Calculated properties

## quartz (O₂Si) in P3₂21, No. 154, As–F defect pair (As_Si–F_O), charge -1, spin 1/2, about C1 symmetry, nucleus: O with 1 Si at 1.58 Å and 1 As at 1.90 Å, part of the defect, 1.9 Å from the atom with the most spin
DD-PBE0 on HSE06 geometries results
remark: this charge is never the stable one
¹⁷O isotropic hyperfine coupling constant: -27.6 MHz
electron–nuclear dipolar coupling constant T for ¹⁷O (A∥ = A_iso + 2T): -12.0 MHz
¹⁷O quadrupolar coupling constant C_Q: -3.88 MHz
Voronoi spin population of the atom: 0.074 electrons